Simulation summary

We ran DFT (r2SCAN) on ScAlN2 (space group No. 12) and found that its V/N is 10 Å³/atom.
We ran AM05 on anatase (TiO2) (+1.5% shear strain between [100] and [001]) and found that its calculated smallest direct gap is 2.415 eV. Experiment gives unstrained TiO2 (anatase, I41/amd) a smallest direct gap of 3.5 eV.